With DFT-r2SCAN, we obtain for CoAl3O6 in #8 an E_f of -2.76 eV atom⁻¹.
Calculations on Fe5Co4 in #139 with DFT-r2SCAN yield an E_f of -0.20 eV atom⁻¹.
Calculations on thortveitite-type Mg2As2O7 in C2/m with DFT-r2SCAN yield an E_f of -2.05 eV atom⁻¹.
Calculations on Pt4BeZn3 in P4/mmm with DFT-r2SCAN yield an E_f of -0.67 eV atom⁻¹.
As measured, GeTe (R3m) has a formation enthalpy of -33.4 kJ/mol (298 K). Calculations on cubic GeTe in Fm-3m with r2SCAN+rVV10 yield an E_f of -0.02 eV atom⁻¹.
Calculations on KMnS2 in #122 with DFT-r2SCAN yield an E_f of -1.10 eV atom⁻¹.
Calculations on SrCe2O4 in #194 with DFT-r2SCAN yield an E_f of -3.39 eV atom⁻¹.
Calculations on ordered Li6Mg0.25Zn1.75P in #156 with DFT-r2SCAN yield an E_f of -0.40 eV atom⁻¹.
With DFT-HSE06, we obtain for Ba2SrIn2O6 in #139 (no spin) an E_f of -2.23 eV atom⁻¹.
With DFT (LDA), we obtain for Sc2TaNb20S40 in P-1 an E_f of -1.32 eV atom⁻¹.
Calculations on CsNaLu2Te4 in Cmcm with r2SCAN+rVV10 yield an E_f of -1.37 eV atom⁻¹.
As measured, MgS (niningerite, Fm-3m) has a formation enthalpy of -348 kJ/mol (298.15 K). With DFT-r2SCAN, we obtain for magnesium sulfide in #216 an E_f of -1.65 eV atom⁻¹.
Calculations on InIrO4 in #14 with DFT-r2SCAN yield an E_f of -1.22 eV atom⁻¹.
Calculations on Na2Sr(O2)2 in #12 with DFT-HSE06 yield an E_f of -1.41 eV atom⁻¹.
With DFT-r2SCAN, we obtain for Ca7Ag24BeF48 in #8 an E_f of -2.05 eV atom⁻¹.
As measured, RbI (Fm-3m) has a formation enthalpy of -328.7 kJ/mol, or -1.703 eV/atom (298 K). Calculations on rubidium iodide in #63 with r2SCAN+rVV10 yield an E_f of -1.70 eV atom⁻¹.
With DFT-r2SCAN, we obtain for Y2Hf2Pb2C3 in #164 (no spin) an E_f of -0.65 eV atom⁻¹.
Experimentally, NaNbO3 (Pbcm) has a formation enthalpy of -1315.9 kJ/mol, or -2.7277 eV/atom (298 K). With DFT-PBEsol, we obtain for sodium niobate in #2 an E_f of -2.51 eV atom⁻¹.
Calculations on NaCa2NTe in P4/mmm with DFT-PBEsol yield an E_f of -1.02 eV atom⁻¹.
With DFT-PBEsol, we obtain for Hf6N2Po in #20 an E_f of -0.94 eV atom⁻¹.
With DFT-r2SCAN, we obtain for Ti2FeCo3GaGe in #129 an E_f of -0.45 eV atom⁻¹.
Calculations on Ag2HgSiTeSe3 in #8 with r2SCAN+rVV10 yield an E_f of -0.24 eV atom⁻¹.
Calculations on ordered In0.75Al0.25Sb0.5As0.5 in #5 with r2SCAN+rVV10 yield an E_f of -0.30 eV atom⁻¹.
With DFT-r2SCAN, we obtain for ScZr3C4 in R-3m an E_f of -0.84 eV atom⁻¹.
With DFT-r2SCAN, we obtain for ErTmAu2 in #225 an E_f of -0.97 eV atom⁻¹.
With r2SCAN+rVV10, we obtain for IrAsSe in #29 an E_f of -0.63 eV atom⁻¹.
Calculations on K6Ir2O9 in #59 with DFT-r2SCAN yield an E_f of -1.34 eV atom⁻¹.
With DFT-r2SCAN, we obtain for Y2Ni9B in #191 an E_f of -0.38 eV atom⁻¹.
Calculations on GaTiV2N2 in #194 with DFT-r2SCAN yield an E_f of -1.21 eV atom⁻¹.
With DFT-r2SCAN, we obtain for Ni13Ir8Si2B6 in #225 an E_f of -0.31 eV atom⁻¹.
Calculations on CoMn3MoN5 in #62 with DFT-r2SCAN yield an E_f of -0.47 eV atom⁻¹.
With DFT-r2SCAN, we obtain for Hf4Ta2Mo4Pb3 in #123 an E_f of -0.07 eV atom⁻¹.